HSE06 run on Hg3BeSe4 (I-42m) finished: calculated energy band gap = 0.8 eV
HSE06 run on SrLaZnRuO6 (Pc) finished: calculated energy band gap = 2.8 eV